HfMoGe4 in C2/m
functional: r2SCAN+SOC
formation enthalpy: -0.18 eV per atom

PbSn4O9 in C2
functional: r2SCAN
lowest Γ-point phonon frequency excluding acoustic modes (imaginary reported as negative): 41.44 cm^-1

LiBaScP2 in I-4m2
functional: MACE-MPA-0 (machine-learned potential)
incompressibility: 50 GPa

Sc2Pt4ZnCd in Cmmm
functional: PBEsol
remark: doubtful: it relaxed to a cell whose proportions differ from the given one's by over 8%
average DOS within approximately ±0.4 eV of the Fermi level: 0.323 states/eV per atom
Hill shear modulus: 75.81 GPa
Hill-averaged Young's modulus: 198.5 GPa
highest Γ-point phonon frequency of the simulation cell: 288.6 cm^-1
ΔH_mix relative to ScPt2Zn (I4/mmm) and ScPt2Cd (I4/mmm): 8.255 meV atom⁻¹
Poisson's ratio (Voigt–Reuss–Hill average): 0.309

Na2Fe2OTe2 in I4/mmm, on the lattice of Na2Fe2OSe2
functional: CHGNet 0.3.0 (machine-learned potential)
remark: without LO-TO splitting
highest phonon wavenumber at q = 0 (without LO–TO splitting): 414 cm^-1

La3Bi6SbAs2 in C2/m, -0.5% biaxial strain in the (010) plane
functional: r2SCAN
lowest Γ-point phonon frequency excluding acoustic modes (imaginary reported as negative): 18.36 cm^-1

SrLaAgSn in F-43m
functional: r2SCAN-L
cell volume per atom: 30.4 Å³/atom

ZrNiCuSi2 in I-4m2, +1.2% uniaxial strain along [100]
functional: LDA
cell volume per atom: 13.4 Å³/atom

SbAsO4 in I41/a
functional: LDA
remark: doubtful: the cell is unstable against strain in DFT
C44: 38.11 GPa
Poisson's ratio (Voigt–Reuss–Hill average): 0.383
longitudinal sound speed in the polycrystalline material: 5.704 km/s
transverse wave speed cT in a polycrystalline solid: 2.488 km/s
Debye temperature (elastic): 365.8 K

Hf2MnAu in P4/mmm
functional: HSE06
formation enthalpy: -0.02 eV per atom

YAgSi in P63mc
functional: MS-PBEl
formation enthalpy: -0.58 eV per atom

MgCd3SeTe2S in Pm
functional: GW (G0W0 from PBEsol)
calculated bandgap energy: 1.05 eV

PdCuGa2 in P4/mmm
functional: r2SCAN
lowest Γ-point phonon frequency excluding acoustic modes (imaginary reported as negative): 77.22 cm^-1

zinc titanium nitride in P3m1
functional: PET-OMAD-S (machine-learned potential)
C11: 147.6 GPa
C12: 358.4 GPa
C13: 112.8 GPa
C33: 414.0 GPa
C44: 27.52 GPa

W3Mn in Cmmm
functional: vdW-DF-cx
cell volume per atom: 14.8 Å³/atom

CaLa2Te3 in P-3m1
functional: r2SCAN+rVV10
cell volume per atom: 33.2 Å³/atom